DFT results

| Formula | System | Method | Remark | Result |
|---|---|---|---|---|
| H-elimination step SiHN(C(CH$_{3}$)(NCH$_{3}$))(CH$_{3}$)(ad) → SiN(C(CH$_{3}$)(NCH$_{3}$))(CH$_{3}$)(ad) + H(ad) on Ru(10$\bar{1}$1) | - | harmonic transition-state theory on rev-vdW-DF2 | this method missed its lab check on barriers; no saddle, as the path falls straight to the products | log10 of the forward rate constant in s⁻¹ (200 °C) 9.5; log10 of the forward rate constant in s⁻¹ (300 °C) 10.2; log10 of the forward rate constant in s⁻¹ (400 °C) 10.6; log10 of the backward rate constant in s⁻¹ (300 °C, per site at unit coverages) 5.4 |
| SiHCl(ads) → SiCl(ads) + H(ads) on CoSi(100) with mixed Co/Si termination | - | harmonic transition-state theory on RPBE//rev-vdW-DF2 | - | log10 of the forward rate constant in s⁻¹ (200 °C) 12.1; log10 of the forward rate constant in s⁻¹ (300 °C) 12.3; log10 of the forward rate constant in s⁻¹ (400 °C) 12.5; log10 of the backward rate constant in s⁻¹ (300 °C, per site at unit coverages) 12.8 |
| Al(C$_{2}$H$_{5}$)F$_{2}$(ads) → Al(C$_{2}$H$_{5}$)F(ads) + F(ads) on RhAl(110) with mixed Al/Rh termination | - | harmonic transition-state theory on RPBE//rev-vdW-DF2 | - | log10 of the forward rate constant in s⁻¹ (200 °C) 7.3; log10 of the forward rate constant in s⁻¹ (300 °C) 8.4; log10 of the forward rate constant in s⁻¹ (400 °C) 9.1; log10 of the backward rate constant in s⁻¹ (300 °C, per site at unit coverages) 11.6; log10 of the reaction probability per collision from the gas (300 °C) -0.8 |
| surface reaction CH$_{3}$CH$_{2}$I_ads → CH$_{2}$CH$_{2}$I_ads + H_ads on single-crystal Ir(111) | - | harmonic transition-state theory on r2SCAN+rVV10//rev-vdW-DF2 | the same calculation in rev-vdW-DF2 missed its lab check on barriers; further bonds break past the saddle | log10 of the forward rate constant in s⁻¹ (200 °C) 11.3; log10 of the forward rate constant in s⁻¹ (300 °C) 11.5; log10 of the forward rate constant in s⁻¹ (400 °C) 11.7; log10 of the backward rate constant in s⁻¹ (300 °C, per site at unit coverages) 9.5; log10 of the reaction probability per collision from the gas (300 °C) 0.0 |
| surface reaction acac(ads) → CH$_{3}$C(O)CHC(CH$_{2}$)O(ads) + H(ads) on Mo(111) | acac: acetylacetonate | harmonic transition-state theory on RPBE//rev-vdW-DF2 | - | log10 of the forward rate constant in s⁻¹ (200 °C) 8.1; log10 of the forward rate constant in s⁻¹ (300 °C) 8.9; log10 of the forward rate constant in s⁻¹ (400 °C) 9.4; log10 of the backward rate constant in s⁻¹ (300 °C, per site at unit coverages) 5.5 |
| CH$_{3}$CH(CH$_{2}$)CH$_{3}$ group transfer from adsorbed Al(CH$_{3}$CH(CH$_{2}$)CH$_{3}$)(CH$_{3}$) to the Al-terminated Al$_{3}$Ti(110) surface leaving adsorbed Al(CH$_{3}$) | - | harmonic transition-state theory on RPBE//rev-vdW-DF2 | no saddle, as the path falls straight to the products | log10 of the forward rate constant in s⁻¹ (200 °C) 11.5; log10 of the forward rate constant in s⁻¹ (300 °C) 11.7; log10 of the forward rate constant in s⁻¹ (400 °C) 11.9; log10 of the backward rate constant in s⁻¹ (300 °C, per site at unit coverages) 10.1 |
| reaction CH3CH(CH3)NC(CH3)(O)NCH(CH3)CH3* → iPr-amd* + O* on Co(0001) | iPr-amd: N,N'-diisopropylacetamidinate | harmonic transition-state theory on RPBE//rev-vdW-DF2 | - | log10 of the forward rate constant in s⁻¹ (200 °C) 12.7; log10 of the forward rate constant in s⁻¹ (300 °C) 12.8; log10 of the forward rate constant in s⁻¹ (400 °C) 13.0; log10 of the backward rate constant in s⁻¹ (300 °C, per site at unit coverages) -2.5 |
| elementary step CH$_{3}$NH* + * → CH$_{3}$* + NH* on Al-terminated RuAl(100) | - | harmonic transition-state theory on optB88-vdW//rev-vdW-DF2 | the same calculation in rev-vdW-DF2 missed its lab check on barriers | log10 of the forward rate constant in s⁻¹ (200 °C) -8.2; log10 of the forward rate constant in s⁻¹ (300 °C) -4.3; log10 of the forward rate constant in s⁻¹ (400 °C) -1.5; log10 of the backward rate constant in s⁻¹ (300 °C, per site at unit coverages) -7.0 |
| dissociation of adsorbed CH$_{3}$C(CH$_{2}$)CH$_{2}$ into CH$_{3}$C(CH)CH$_{2}$* and H* on Si-terminated Mo$_{3}$Si(110) | - | harmonic transition-state theory on RPBE//rev-vdW-DF2 | - | log10 of the forward rate constant in s⁻¹ (200 °C) 1.5; log10 of the forward rate constant in s⁻¹ (300 °C) 3.3; log10 of the forward rate constant in s⁻¹ (400 °C) 4.6; log10 of the backward rate constant in s⁻¹ (300 °C, per site at unit coverages) 7.1 |
| splitting of SiCl$_{2}$N(CH$_{3}$)$_{2}$* into N(CH$_{3}$)$_{2}$* and SiCl$_{2}$* on the tetragonal MoSi$_{2}$(112) surface with silicon as the outermost layer | - | harmonic transition-state theory on optB88-vdW//rev-vdW-DF2 | the same calculation in rev-vdW-DF2 missed its lab check on barriers | log10 of the forward rate constant in s⁻¹ (200 °C) 9.5; log10 of the forward rate constant in s⁻¹ (300 °C) 10.1; log10 of the forward rate constant in s⁻¹ (400 °C) 10.6; log10 of the backward rate constant in s⁻¹ (300 °C, per site at unit coverages) 9.7 |
| the reaction CH2CCCCH2* → CH2CC* + CH2C* on Sc/Si-terminated ScSi(010) (axes c < a < b) | - | harmonic transition-state theory on r2SCAN+rVV10//rev-vdW-DF2 | the same calculation in rev-vdW-DF2 missed its lab check on barriers | log10 of the forward rate constant in s⁻¹ (200 °C) -1.4; log10 of the forward rate constant in s⁻¹ (300 °C) 1.1; log10 of the forward rate constant in s⁻¹ (400 °C) 2.9; log10 of the backward rate constant in s⁻¹ (300 °C, per site at unit coverages) 2.8; log10 of the reaction probability per collision from the gas (300 °C) 0.0 |
| surface reaction CCCHCHCHO_ads → CCCHCCHO_ads + H_ads on single-crystal Cu(111) | - | harmonic transition-state theory on optB88-vdW//rev-vdW-DF2 | the same calculation in rev-vdW-DF2 missed its lab check on barriers | log10 of the forward rate constant in s⁻¹ (200 °C) 1.5; log10 of the forward rate constant in s⁻¹ (300 °C) 3.4; log10 of the forward rate constant in s⁻¹ (400 °C) 4.8; log10 of the backward rate constant in s⁻¹ (300 °C, per site at unit coverages) 6.9 |
| Ir(CH$_{2}$CHCH$_{2}$)$_{3}$* ⟶ Ir(CH$_{2}$CHCH$_{2}$)$_{2}$(CH$_{2}$CCH$_{2}$)* + H* at the Si-terminated (011) facet of IrSi (lattice constants b < a < c) | - | harmonic transition-state theory on r2SCAN+rVV10//rev-vdW-DF2 | the same calculation in rev-vdW-DF2 missed its lab check on barriers | log10 of the forward rate constant in s⁻¹ (200 °C) 1.1; log10 of the forward rate constant in s⁻¹ (300 °C) 3.3; log10 of the forward rate constant in s⁻¹ (400 °C) 4.8; log10 of the backward rate constant in s⁻¹ (300 °C, per site at unit coverages) -11.5; log10 of the reaction probability per collision from the gas (300 °C) 0.0 |
| reaction CpH* → (Cp)* + H* on Mo/N-terminated β-Mo2N(001) | - | harmonic transition-state theory on RPBE//rev-vdW-DF2 | - | log10 of the forward rate constant in s⁻¹ (200 °C) 1.4; log10 of the forward rate constant in s⁻¹ (300 °C) 3.6; log10 of the forward rate constant in s⁻¹ (400 °C) 5.2; log10 of the backward rate constant in s⁻¹ (300 °C, per site at unit coverages) 3.6; log10 of the reaction probability per collision from the gas (300 °C) -4.7 |
| elementary step CCHCHCHC* → CHCHCHC* + C* on C54-TiSi$_{2}$(131) with Si/Ti termination (indexed with a < b < c) | - | harmonic transition-state theory on r2SCAN+rVV10//rev-vdW-DF2 | the same calculation in rev-vdW-DF2 missed its lab check on barriers | log10 of the forward rate constant in s⁻¹ (200 °C) -5.8; log10 of the forward rate constant in s⁻¹ (300 °C) -2.4; log10 of the forward rate constant in s⁻¹ (400 °C) -0.1 |
| dissociation of Ir(cyclo[CCHCHCHCH])(C$_{2}$H$_{4}$)$_{2}$* into Ir(C$_{2}$H$_{4}$)$_{2}$* and cyclo[CCHCHCHCH]* on Al/Ir-terminated IrAl(110) | - | harmonic transition-state theory on optB88-vdW//rev-vdW-DF2 | the same calculation in rev-vdW-DF2 missed its lab check on barriers | log10 of the forward rate constant in s⁻¹ (200 °C) 7.3; log10 of the forward rate constant in s⁻¹ (300 °C) 8.5; log10 of the forward rate constant in s⁻¹ (400 °C) 9.3; log10 of the backward rate constant in s⁻¹ (300 °C, per site at unit coverages) 9.0 |
| reaction Rh(acac)(cod)* → Rh(cod)* + acac* on Rh(111) precovered with 0.6 acac per nm² | 1.57 nm² cell, acac: acetylacetonate, cod: 1,5-cyclooctadiene | harmonic transition-state theory on RPBE//rev-vdW-DF2 | DFT didn't follow the whole path; may be too fast, as any rise to the separated fragments isn't counted; the reactant is unbound in this method, so this means little | log10 of the forward rate constant in s⁻¹ (200 °C) 11.7; log10 of the forward rate constant in s⁻¹ (300 °C) 12.0; log10 of the forward rate constant in s⁻¹ (400 °C) 12.3 |
| dissociation of adsorbed AlFI$_{2}$ into AlI$_{2}$* and F* on Al-terminated Al$_{3}$Ta(110) | - | harmonic transition-state theory on r2SCAN+rVV10//rev-vdW-DF2 | the same calculation in rev-vdW-DF2 missed its lab check on barriers | log10 of the forward rate constant in s⁻¹ (200 °C) 4.8; log10 of the forward rate constant in s⁻¹ (300 °C) 6.3; log10 of the forward rate constant in s⁻¹ (400 °C) 7.3; log10 of the backward rate constant in s⁻¹ (300 °C, per site at unit coverages) 12.4; log10 of the reaction probability per collision from the gas (300 °C) 0.0 |
| reaction Ni(tmeda)Cl* → NiCl* + tmeda* on Si-terminated NiSi2(111) | tmeda: tetramethylethylenediamine | harmonic transition-state theory on optB88-vdW//rev-vdW-DF2 | the same calculation in rev-vdW-DF2 missed its lab check on barriers; the barrier may be far too high, as the path may not begin at the reactant's lowest pose | log10 of the forward rate constant in s⁻¹ (200 °C) 4.9; log10 of the forward rate constant in s⁻¹ (300 °C) 6.3; log10 of the forward rate constant in s⁻¹ (400 °C) 7.2; log10 of the backward rate constant in s⁻¹ (300 °C, per site at unit coverages) 5.8 |
| the reaction cyclo[C(CH2CH3)(SiCl)CHCHCHCH]* → cyclo[C(CH2CH3)(Si)CHCHCHCH]* + Cl* on Ni-terminated δ-Ni2Si(100) (axes b < a < c) | - | harmonic transition-state theory on optB88-vdW//rev-vdW-DF2 | the same calculation in rev-vdW-DF2 missed its lab check on barriers | log10 of the forward rate constant in s⁻¹ (200 °C) 8.3; log10 of the forward rate constant in s⁻¹ (300 °C) 9.1; log10 of the forward rate constant in s⁻¹ (400 °C) 9.7; log10 of the backward rate constant in s⁻¹ (300 °C, per site at unit coverages) 5.5 |
| OSiO* dissociation to SiO* + O* on Si-terminated RhSi(011), a MnP-type structure indexed with b < a < c | - | harmonic transition-state theory on optB88-vdW//rev-vdW-DF2 | the same calculation in rev-vdW-DF2 missed its lab check on barriers | log10 of the forward rate constant in s⁻¹ (200 °C) 0.6; log10 of the forward rate constant in s⁻¹ (300 °C) 2.8; log10 of the forward rate constant in s⁻¹ (400 °C) 4.4; log10 of the backward rate constant in s⁻¹ (300 °C, per site at unit coverages) 12.4 |
| surface reaction cyclo[C(CH$_{2}$CH$_{3}$)CH$_{2}$CH$_{2}$CH$_{2}$CH$_{2}$](ads) → cyclo[C(CH$_{2}$CH$_{3}$)CH$_{2}$CH$_{2}$CH$_{2}$CH](ads) + H(ads) on NiAl(110) with mixed Al/Ni termination | - | harmonic transition-state theory on optB88-vdW//rev-vdW-DF2 | the same calculation in rev-vdW-DF2 missed its lab check on barriers | log10 of the forward rate constant in s⁻¹ (200 °C) 11.9; log10 of the forward rate constant in s⁻¹ (300 °C) 12.2; log10 of the forward rate constant in s⁻¹ (400 °C) 12.5; log10 of the backward rate constant in s⁻¹ (300 °C, per site at unit coverages) 7.3 |
| SiH$_{2}$Cl$_{2}$* ⟶ SiH$_{2}$Cl* + Cl* at the Si-terminated (011) facet of PtSi (lattice constants b < a < c) | - | harmonic transition-state theory on optB88-vdW//rev-vdW-DF2 | the same calculation in rev-vdW-DF2 missed its lab check on barriers | log10 of the forward rate constant in s⁻¹ (200 °C) 6.9; log10 of the forward rate constant in s⁻¹ (300 °C) 7.8; log10 of the forward rate constant in s⁻¹ (400 °C) 8.5; log10 of the backward rate constant in s⁻¹ (300 °C, per site at unit coverages) -2.9; log10 of the reaction probability per collision from the gas (300 °C) -4.1 |
| reaction Ta((CH3)3CNH)(NH)* → Ta((CH3)3CNH2)N* on N-terminated ε-TaN(10-11) | - | harmonic transition-state theory on optB88-vdW//rev-vdW-DF2 | the same calculation in rev-vdW-DF2 missed its lab check on barriers | log10 of the forward rate constant in s⁻¹ (200 °C) -5.7; log10 of the forward rate constant in s⁻¹ (300 °C) -2.4; log10 of the forward rate constant in s⁻¹ (400 °C) -0.1; log10 of the backward rate constant in s⁻¹ (300 °C) 2.2 |